Simulation summary

- TiMo₃S₇Se (Pm, monoclinic): r2SCAN+D3(BJ) density of electronic states g(E) within roughly 0.4 eV on either side of the Fermi level 0.292 states/eV per atom
- ordered HfSi₀.₇₅Ge₀.₂₅ (Pm3̄m, cubic): MS2 density of electronic states g(E) within roughly 0.4 eV on either side of the Fermi level 0.276 states/eV per atom